DFT results

* BPSG oxide with atomic ratios B/Si = 3/14 and P/Si = 2/14 (simulation cell Si28B6P4O75), reaction P-O + H2S → P-SH + H-O of one molecule with one P-O bond, at one 1.57 Å bond picked for a low transition state and for a low product, with the attacked P bonded to 4 O, and the leaving O to 1 P and 1 Si at an angle of 151° to the bond, in the product: r2SCAN+rVV10 (remark: the glass is a bond-switching model) P–O distance for the scissile bond (attacked to departing atom) 3.10 Å, distance between the attacked P and the S of the molecule 2.05 Å, internuclear distance r from the transferred H to the S of the attacking molecule 4.34 Å, r(leaving O···transferred H) 0.99 Å